Calculated properties

We ran r2SCAN on Ca substituting for K in CsK2ScP2O8 (P-3m1) (1 in 4) (remark: doubtful) and found that its net spin moment of the cell is 1 μB.

When Fe_Mg in spinel magnesium orthogermanate (1 in 16) is calculated with r2SCAN, the net spin moment of the cell is 4 μB and the largest spin moment on one atom is 3.541 μB.

When V_Cr^× (site 3 of 3) in HfCrCN (P3m1) (48-atom cell) is calculated with HSE06, the net spin moment of the cell is 29.09 μB and the largest spin moment on one atom is 2.942 μB.

We ran HSE06+SOC on V_P^× (next to 2 B) in AlB2P2As (Cmc21) (72-atom cell) and found that its net spin moment of the cell is 1 μB, its largest spin moment on one atom is 0.249 μB and its largest orbital moment on one atom, in size is 0.001 μB.